Computed values

[LDA] rhombohedral BiSbSe3 (space group R3m), ultrathin sheet, 3L: CBM depth below vacuum = 5.25 eV
[PBE+D3] orthorhombic As2Ga3P (space group Imm2), (010) surface, 5.9 Å thick film: specific surface energy = 0.82 J/m^2